DFT results

At the GGA-PBE level, a sheet of ordered In0.5Al0.5Se shows a cell parameter a of 3.917 Å, a mean nearest-neighbour distance of 2.580 Å, a geometric thickness (center to center of the outermost atoms) of 5.157 Å and an average bond length from Al to its 4 closest atoms of 2.558 Å.